Relaxed structures from a DFT study of OH adsorbed on Al/Cu-terminated θ-CuAl2(101)

They can include metastable forms and reference structures, such as a clean host or a free molecule. Learned potentials proposed many of the starting structures, and made any amorphous part.

A slab (Al48Cu24HO), relaxed in rev-vdW-DF2 with the first 30 atoms held:
74
Lattice="12.0884 0 0 -3.0221 11.6434 0 0 0 22.5" pbc="T T F"
Al 3.979 2.763 6
Al 10.023 2.763 6
Al 0.957 6.644 6
Al 7.001 6.644 6
Al -2.065 10.525 6
Al 3.979 10.525 6
Cu 0 1.254 6.348
Cu 6.044 1.254 6.348
Cu 3.022 5.135 6.348
Cu 9.066 5.135 6.348
Cu 0 9.016 6.348
Cu 6.044 9.016 6.348
Al 0.957 3.626 6.696
Al 7.001 3.626 6.696
Al 3.979 7.507 6.696
Al 10.023 7.507 6.696
Al 0.957 11.388 6.696
Al 7.001 11.388 6.696
Al 2.065 1.235 7.896
Al 8.11 1.235 7.896
Al -0.957 5.116 7.896
Al 5.088 5.116 7.896
Al 2.065 8.997 7.896
Al 8.11 8.997 7.896
Cu 3.022 3.607 8.244
Cu 9.066 3.607 8.244
Cu 0 7.488 8.244
Cu 6.044 7.488 8.244
Cu 3.022 11.369 8.244
Cu 9.066 11.369 8.244
Al 5.081 2.096 8.591
Al 11.112 2.083 8.591
Al 2.062 5.972 8.591
Al 8.093 5.958 8.595
Al -0.968 9.836 8.604
Al 5.044 9.837 8.588
Al 0.967 3.57 9.747
Al 7.004 11.323 9.745
Al 0.943 11.367 9.703
Al 7.02 3.565 9.761
Al 10.036 7.439 9.761
Al 3.991 7.45 9.791
Cu 9.05 2.037 10.142
Cu 3.01 2.053 10.136
Cu -0.01 5.925 10.141
Cu 9.06 9.807 10.147
Cu 6.032 5.915 10.15
Cu 2.983 9.818 10.199
Al 0.955 0.516 10.496
Al 6.986 0.493 10.523
Al 4.012 4.356 10.49
Al 10.023 4.378 10.506
Al 7.043 8.228 10.505
Al 0.983 8.265 10.509
Al 2.037 5.842 11.619
Al 5.106 9.771 11.553
Al 5.008 1.967 11.715
Al 11.082 2.005 11.658
Al 8.065 5.87 11.66
Al -0.972 9.788 11.658
Cu 9.104 0.426 12.028
Cu 2.977 0.472 12.027
Cu 0.013 4.315 12.027
Cu 6.081 4.267 12.034
Cu 9.108 8.195 12.035
Cu 3.109 8.118 12.079
Al 7.712 2.493 12.348
Al 1.663 2.557 12.345
Al -1.357 6.396 12.343
Al 7.741 10.299 12.341
Al 1.737 10.554 12.282
Al 4.704 6.311 12.376
O 2.486 9.569 13.556
H 2.034 9.307 14.375

A slab (Al48Cu24HO), relaxed in rev-vdW-DF2 with the first 30 atoms held:
74
Lattice="12.0884 0 0 -3.0221 11.6434 0 0 0 22.5" pbc="T T F"
Al 3.979 2.763 6
Al 10.023 2.763 6
Al 0.957 6.644 6
Al 7.001 6.644 6
Al -2.065 10.525 6
Al 3.979 10.525 6
Cu 0 1.254 6.348
Cu 6.044 1.254 6.348
Cu 3.022 5.135 6.348
Cu 9.066 5.135 6.348
Cu 0 9.016 6.348
Cu 6.044 9.016 6.348
Al 0.957 3.626 6.696
Al 7.001 3.626 6.696
Al 3.979 7.507 6.696
Al 10.023 7.507 6.696
Al 0.957 11.388 6.696
Al 7.001 11.388 6.696
Al 2.065 1.235 7.896
Al 8.11 1.235 7.896
Al -0.957 5.116 7.896
Al 5.088 5.116 7.896
Al 2.065 8.997 7.896
Al 8.11 8.997 7.896
Cu 3.022 3.607 8.244
Cu 9.066 3.607 8.244
Cu 0 7.488 8.244
Cu 6.044 7.488 8.244
Cu 3.022 11.369 8.244
Cu 9.066 11.369 8.244
Al 5.081 2.076 8.608
Al 11.087 2.073 8.584
Al 2.045 5.965 8.592
Al 8.103 5.978 8.591
Al -0.974 9.837 8.595
Al 5.084 9.853 8.592
Al 0.957 3.559 9.745
Al 6.995 3.61 9.709
Al 3.989 7.453 9.748
Al 10.043 7.444 9.762
Al 0.969 11.319 9.76
Al 7.013 11.33 9.794
Cu 3.014 2.043 10.143
Cu -0.018 5.916 10.143
Cu 6.031 5.934 10.136
Cu 3.012 9.808 10.144
Cu 9.053 9.793 10.149
Cu 9.021 2.052 10.195
Al 1.003 0.46 10.5
Al 7.028 0.498 10.511
Al 3.976 4.399 10.494
Al 10.005 4.37 10.524
Al 7.036 8.235 10.49
Al 0.956 8.258 10.507
Al 11.154 2.002 11.533
Al 5.061 9.722 11.62
Al 5.052 2.02 11.663
Al 8.031 5.84 11.714
Al 2.012 5.884 11.659
Al -1.003 9.747 11.662
Cu 3.059 0.427 12.034
Cu 0.033 4.302 12.031
Cu 5.997 4.353 12.024
Cu 9.103 8.145 12.034
Cu 3.033 8.195 12.027
Cu 9.168 0.361 12.084
Al 1.696 2.533 12.338
Al 7.715 2.722 12.294
Al -1.359 6.366 12.348
Al 4.682 6.436 12.347
Al 1.663 10.277 12.346
Al 7.73 10.189 12.376
O 8.355 1.683 13.585
H 8.917 1.969 14.322

A slab (Al48Cu24HO), relaxed in rev-vdW-DF2 with the first 30 atoms held:
74
Lattice="12.0884 0 0 -3.0221 11.6434 0 0 0 22.5" pbc="T T F"
Al 3.979 2.763 6
Al 10.023 2.763 6
Al 0.957 6.644 6
Al 7.001 6.644 6
Al -2.065 10.525 6
Al 3.979 10.525 6
Cu 0 1.254 6.348
Cu 6.044 1.254 6.348
Cu 3.022 5.135 6.348
Cu 9.066 5.135 6.348
Cu 0 9.016 6.348
Cu 6.044 9.016 6.348
Al 0.957 3.626 6.696
Al 7.001 3.626 6.696
Al 3.979 7.507 6.696
Al 10.023 7.507 6.696
Al 0.957 11.388 6.696
Al 7.001 11.388 6.696
Al 2.065 1.235 7.896
Al 8.11 1.235 7.896
Al -0.957 5.116 7.896
Al 5.088 5.116 7.896
Al 2.065 8.997 7.896
Al 8.11 8.997 7.896
Cu 3.022 3.607 8.244
Cu 9.066 3.607 8.244
Cu 0 7.488 8.244
Cu 6.044 7.488 8.244
Cu 3.022 11.369 8.244
Cu 9.066 11.369 8.244
Al 5.073 2.09 8.582
Al 11.121 2.088 8.59
Al 2.047 5.971 8.592
Al 8.078 5.957 8.581
Al -0.982 9.847 8.594
Al 5.055 9.831 8.608
Al 0.969 3.583 9.749
Al 10.035 7.442 9.692
Al 6.984 11.338 9.72
Al 7.01 3.566 9.751
Al 3.973 7.453 9.766
Al 0.957 11.336 9.753
Cu 9.062 2.042 10.144
Cu 3.021 2.059 10.136
Cu 6.016 5.927 10.14
Cu -0.017 5.936 10.153
Cu 2.973 9.812 10.17
Cu 9.07 9.823 10.204
Al 0.998 0.513 10.46
Al 7.042 0.49 10.519
Al 3.976 4.39 10.506
Al 10.045 4.366 10.495
Al 6.972 8.3 10.526
Al 0.828 8.315 10.564
Al 5.079 2.007 11.63
Al 8.044 5.803 11.639
Al 2.016 5.895 11.64
Al 11.09 2.001 11.669
Al 5.079 9.794 11.695
Cu 9.05 8.047 11.892
Cu 3.084 0.485 12.021
Cu 0.024 4.301 12.027
Cu 6.044 4.312 12.034
Cu 3.011 8.211 12.038
Al -1.196 9.906 12.045
Cu 9.11 0.44 12.056
Al 1.697 2.554 12.33
Al 7.737 2.554 12.344
Al -1.343 6.385 12.348
Al 4.681 6.43 12.339
Al 8.099 10.767 12.325
Al 1.591 10.281 12.364
O -2.526 10.398 13.427
H -2.284 10.922 14.216

A slab (Al48Cu24HO), relaxed in rev-vdW-DF2 with the first 30 atoms held:
74
Lattice="12.0884 0 0 -3.0221 11.6434 0 0 0 22.5" pbc="T T F"
Al 3.979 2.763 6
Al 10.023 2.763 6
Al 0.957 6.644 6
Al 7.001 6.644 6
Al -2.065 10.525 6
Al 3.979 10.525 6
Cu 0 1.254 6.348
Cu 6.044 1.254 6.348
Cu 3.022 5.135 6.348
Cu 9.066 5.135 6.348
Cu 0 9.016 6.348
Cu 6.044 9.016 6.348
Al 0.957 3.626 6.696
Al 7.001 3.626 6.696
Al 3.979 7.507 6.696
Al 10.023 7.507 6.696
Al 0.957 11.388 6.696
Al 7.001 11.388 6.696
Al 2.065 1.235 7.896
Al 8.11 1.235 7.896
Al -0.957 5.116 7.896
Al 5.088 5.116 7.896
Al 2.065 8.997 7.896
Al 8.11 8.997 7.896
Cu 3.022 3.607 8.244
Cu 9.066 3.607 8.244
Cu 0 7.488 8.244
Cu 6.044 7.488 8.244
Cu 3.022 11.369 8.244
Cu 9.066 11.369 8.244
Al 5.096 2.09 8.636
Al 11.104 2.079 8.594
Al 2.068 5.977 8.588
Al 8.085 5.967 8.583
Al -0.986 9.84 8.593
Al 5.075 9.86 8.594
Al 10.017 7.455 9.727
Al 0.954 11.33 9.735
Al 0.962 3.568 9.753
Al 7.044 3.596 9.823
Al 4.008 7.458 9.767
Al 7.002 11.343 9.78
Cu 0.007 5.935 10.115
Cu 3.004 9.81 10.136
Cu 3 2.037 10.153
Cu 9.048 2.071 10.177
Cu 6.074 5.929 10.21
Cu 9.032 9.792 10.168
Al 10.051 4.437 10.445
Al 0.945 0.48 10.52
Al 6.998 0.522 10.51
Al 3.883 4.416 10.466
Al 7 8.24 10.532
Al 0.949 8.288 10.495
Al 5.055 1.932 11.707
Al 11.086 2.013 11.652
Al 1.978 5.927 11.692
Al -1.017 9.74 11.664
Al 5.032 9.793 11.653
Al 8.108 5.735 11.905
Cu 3.012 0.416 12.032
Cu 5.825 4.249 11.972
Cu 0.004 4.328 12.03
Cu 9.048 8.135 12.045
Cu 3.027 8.218 12.028
Cu 9.052 0.49 12.073
Al 1.655 2.532 12.337
Al 4.649 6.421 12.343
Al -1.215 6.543 12.271
Al 1.696 10.343 12.326
Al 7.674 10.288 12.345
Al 7.796 2.704 12.438
O 8.326 4.34 13.264
H 9.181 4.393 13.746
